Calculated properties

Calculations on a Ti atom (in Cl3Ti; bonded to 3 Cl, and to S of the surface) of the adsorbed product of the step S-H* + TiCl4 → S-TiCl3* + HCl on SH/H-terminated Ge(100)-(2×1) (one of each per dimer, all SH on the same side of the dimer row) (θ = 0.78 nm⁻²) with HSE06 ΔSCF on r2SCAN+rVV10 geometries (remark: its lab check passed, but had no case like this; its calibration, in a metal, may not carry over; the product may have lower forms; less sure, as electrons probably drifted into a level that the hole pulls down; less sure for a transition metal in a compound) yield an EB(Ti 2p3/2) (adsorbate-free surface E_vac = 0, calibrated to one experimental line) of 461.84 eV.
With r2SCAN+rVV10, we obtain for a parallel bilayer of CdCl2 with its upper layer shifted 5/6 of the cell's long diagonal from AbC CaB stacking (site labels read bottom to top with capitals for anions, AbC AbC stacking at 1/3) (remark: not checked against measurements) a relative energy with respect to AbC AbC stacking of 37.50 meV per unit cell and an interlayer spacing d (between the facing atomic planes) of 3.380 Å.